## Sc5BiSe4 in Immm, -0.5% biaxial strain in the (001) plane
r2SCAN meta-GGA results
maximum first-shell bond length around bismuth: 2.938 Å
relative change in the (001) interplanar spacing: 0.368 %

## BiLi6O8Ta in Fmm2, #42
HSE06 hybrid DFT results
maximum first-shell bond length around bismuth: 2.190 Å

## bismuth trisulfide in Pccn, #56, +1.6% (001) biaxial strain
r2SCAN meta-GGA results
maximum first-shell bond length around bismuth: 3.649 Å
relative change in the (001) interplanar spacing: -0.138 %

## Bi2Te3O10 in C2/c, -0.75% biaxial strain in the (001) plane
r2SCAN meta-GGA results
maximum first-shell bond length around bismuth: 2.585 Å
relative change in the (001) interplanar spacing: 0.373 %

## BiSb3Ti2 in Fmm2, #42, -0.5% (001) biaxial strain
r2SCAN meta-GGA results
maximum first-shell bond length around bismuth: 2.962 Å
relative change in the (001) interplanar spacing: 0.310 %

## AgBi2S3Cl in P21/m, +2% biaxial strain in the (001) plane
DFT (PBEsol) results
maximum first-shell bond length around bismuth: 3.257 Å
relative change in the (001) interplanar spacing: -2.287 %

## bismuth niobate in Cmc2_1, #36, uniaxial strain ∥ [100]: -1%
HSE06 hybrid DFT results
maximum first-shell bond length around bismuth: 2.781 Å
avg. transverse strain ε_T: 0.495 %

## alpha-bismuth trioxide, +3% (001) biaxial strain
r2SCAN meta-GGA results
maximum first-shell bond length around bismuth: 2.859 Å
relative change in the (001) interplanar spacing: -1.376 %